First-principles data

According to r2SCAN, PtGe₂P₂ in P2₁/c, No. 14 has a volume of 17.7 Å³ per atom.

At the r2SCAN level, Sr₆Mg₂₃Zn in Fm-3m, No. 225 shows an energy of formation of -0.07 eV per atom.

According to Boltzmann equation in r2SCAN, with Rh's mass set to 24.3, ZnRh2O4 in Fd-3m (temperature: 300, mass of: Rh, mass: 24.3) has a mean lattice thermal conductivity at 300 K by the Boltzmann equation in r2SCAN, with one element's mass changed of 34.34 W/(m K), a lattice thermal conductivity in its best direction at 300 K by the Boltzmann equation in r2SCAN, with one element's mass changed of 34.34 W/(m K), a lattice thermal conductivity in its worst direction at 300 K by the Boltzmann equation in r2SCAN, with one element's mass changed of 34.34 W/(m K), a ratio of the best direction's lattice thermal conductivity to the worst's at 300 K by the Boltzmann equation in r2SCAN, with one element's mass changed of 1.00, a mean lattice thermal conductivity with one isotope of each element at 300 K by the Boltzmann equation in r2SCAN, with one element's mass changed of 35.02 W/(m K) and a mean width of the phonons, as a share of their frequency, at 300 K by the Boltzmann equation in r2SCAN, with one element's mass changed of 0.80 %.

According to revTPSS, Sr₃AuSi₃ in C2/m, No. 12 has an energy of formation of -0.58 eV per atom.

At the r2SCAN+rVV10 level, Sr₂SbI in R-3m, No. 166 shows a density of 4.48 g/cm³, an energy above competing phases of 9 meV/atom and a cohesive energy of 3.61 eV/atom.

According to perturbation theory (r2SCAN), ordered Mg₀.₃₇₅Cd₀.₆₂₅Se₂ in P1, No. 1 (temperature: 600, bands: hse06, carriers: holes, doping: 19) has an electronic permittivity, as AMSET was given it of 7.9.

According to Boltzmann equation in PET-MAD, on a structure that the potential relaxed and DFT didn't, CsCuGeTe₂Se in P4cc, No. 103 (temperature: 300) has a mean lattice thermal conductivity at 300 K by the Boltzmann equation in a learned potential of 0.29 W/(m K), a lattice thermal conductivity in its best direction at 300 K by the Boltzmann equation in a learned potential of 0.44 W/(m K), a lattice thermal conductivity in its worst direction at 300 K by the Boltzmann equation in a learned potential of 0.21 W/(m K), a ratio of the best direction's lattice thermal conductivity to the worst's at 300 K by the Boltzmann equation in a learned potential of 2.08, a mean lattice thermal conductivity with one isotope of each element at 300 K by the Boltzmann equation in a learned potential of 0.29 W/(m K) and a mean width of the phonons, as a share of their frequency, at 300 K by the Boltzmann equation in a learned potential of 7.61 %.

At the r2SCAN+rVV10 level, the (010) surface of NaAlF4 in Cmcm shows an ionization potential of 8.22 eV.

According to r2SCAN+rVV10, Ag2SnCl6 in P-31m has a net moment of 0.00 μB per atom.

At the DD-r2SCANH with spin-orbit coupling level, NaLuO₂ in R-3m, No. 166 shows an excess of the least direct gap over the band gap by DD-r2SCANH of 0.00 eV.

At the r2SCAN level, BaSc₂Te₄ in Pnma, No. 62 shows a density of 5.39 g/cm³, an energy above competing phases of -23 meV/atom and a cohesive energy of 4.39 eV/atom.

According to r2SCAN+U, ErZrRu2 in Fm-3m has a volume of 18.0 Å³ per atom.

At the r2SCAN level, the (010) surface of B4C in Cm shows an ionization potential of 5.53 eV.

At the HSE06 level, KSnSb in P3m1, No. 156 shows a calculated least direct gap of 0.77 eV, a density of 4.18 g/cm³ and an energy above competing phases of 16 meV/atom.

According to r2SCAN, LiGe in P2/m, No. 10 has a ratio of the second-greatest to the greatest of the three principal plasma energies of 0.81, a share of sunlight that a flat surface absorbs of 29 %, a transmittance of daylight through a film 10 nm thick of 29 %, a plasmonic quality −ε1/ε2 at 633 nm of 1.22, a reflectance at 633 nm of 67 % and a contrast of the reflectance between polarisations at 633 nm of 53 points.

According to r2SCAN+U, Pr₂NpO₄Se in R-3m, No. 166 has a shear modulus of 53 GPa and a Young's modulus of 139 GPa.